Q: What does r2SCAN give for a ruthenium-for-iridium substitution in tetragonal CaIr2Ge2 (I4/mmm) (site fraction 1/10)?
A: The length of lattice vector a is 4.170 angstrom, the c is 10.32 angstrom, the average nearest-neighbor distance at the 4-coordinate dopant site is 2.417 angstrom and the relative change in mean atomic volume is 0.096 %.